Computed values

Q: What does DFT (r2SCAN) give for AsNb3O24P6 (space group R3, no. 146)?
A: The energy above hull (E_hull) is 0.0 meV atom⁻¹, the atomization energy per atom is 5.70 eV atom⁻¹ and the volumetric mass density is 3.17 g/cm3.